With r²SCAN, we obtain for oxygen vacancy near the a-Al2O3/a-InGaZnO4 interface (0.4 Å from interface 2 in a-Al2O3, coordinated by 2 Al and 2 In) (remark: one site in one model; one charge is only metastable; includes a wider rearrangement of the stack; not converged with the cell's size; an unsure charge correction; a lower structure may be missing; the same calculation in HSE06 missed its lab check) a transition level above valence band of amorphous InGaZnO4 (+2/+1) of 3.01 eV and a transition level above valence band of amorphous InGaZnO4 (+2/0) of 2.34 eV.
Calculations on oxygen vacancy near the a-SiO2/a-InGaZnO4 interface (d = 0.3 Å from interface 1 into a-SiO2, first shell 1 In / 1 Si / 1 Zn) with HISS (remark: one site in one model; a metastable level in HSE06; the same calculation in HSE06 missed its lab check) yield a transition level above valence band of amorphous InGaZnO4 (+1/0) of 3.02 eV.